First-principles data

r2SCAN predicts that mercury cadmium selenide (HgCd4Se5) (I-4) has an energy of formation of -0.66 eV per atom. In the lab, Ag2CdSnSe4 (orthorhombic, Cmc21) shows a formation enthalpy of -300.8 kJ/mol (298 K, EMF). SevenNet-l3i5 (machine-learned potential) gives silver cadmium tin selenide (Ag2CdSnSe4) (I-42m) an energy of formation of -0.35 eV per atom. r2SCAN gives Rb2Zn2OSeS (Cm) an energy of formation of -1.32 eV per atom. LDA predicts that SnTeSe (Pmn21) has an energy of formation of -0.14 eV per atom. PET-OMat-S (machine-learned potential) gives Ti2RuRh intermetallic (Fm-3m) an energy of formation of -0.72 eV per atom. vdW-DF3-opt1 gives molybdenum tungsten boride (Mo2WB6) (R-3m) an energy of formation of -0.24 eV per atom. MS-PBEl predicts that Y2InSe (R-3m) has an energy of formation of -1.17 eV per atom. PBEsol gives Sn3Si4C3 (Cm) an energy of formation of 0.34 eV per atom. PET-OMAD-S+D3(BJ) (machine-learned potential) predicts that disodium tetrachloromercurate (Na2HgCl4) (Cmmm) has an energy of formation of -1.40 eV per atom. r2SCAN gives barium silver oxide (BaAgO2) (P4/mmm) an energy of formation of -1.62 eV per atom. MACE-MPA-0 (machine-learned potential) gives EuLaZn3In intermetallic (P3m1) an energy of formation of -0.38 eV per atom. rVV10 predicts that hafnium titanium sulfide (HfTiS4) (C2/c) has an energy of formation of -1.56 eV per atom. HSE06 predicts that Co3RuGeSi3 (R3) (remark: doubtful) has an energy of formation of -0.47 eV per atom. HSE06 predicts that Sc2AsO2 (I4/mmm) (remark: doubtful: it includes the strain energy of another functional's geometry) has an energy of formation of -2.73 eV per atom. LDA predicts that CaRhSn5 intermetallic (P4/mmm) has an energy of formation of -0.44 eV per atom. PBEsol gives ScMg3 intermetallic (P63/mmc) an energy of formation of -0.03 eV per atom. PET-OMat-S (machine-learned potential) gives MgCd3SeTe2S (Pm) an energy of formation of -0.65 eV per atom. r2SCAN gives SrMgPt2Ga4 (Amm2) an energy of formation of -0.67 eV per atom. r2SCAN predicts that Ca2Rh intermetallic (Fm-3m) has an energy of formation of -0.23 eV per atom. r2SCAN predicts that iron ruthenium silicide (Fe3RuSi4) (Im-3m) has an energy of formation of -0.31 eV per atom. r2SCAN gives Li2HgSiSe4 (I-4) an energy of formation of -0.84 eV per atom. PET-OMat-S (machine-learned potential) gives Cu3In (P63/mmc) an energy of formation of 0.00 eV per atom. PET-OMAD-S (machine-learned potential) gives cesium potassium gallium sulfide (CsKGa2S4) (I422) an energy of formation of -1.01 eV per atom. PBEsol predicts that Mg3Zn3S2TeSe3 (Cm) has an energy of formation of -0.92 eV per atom.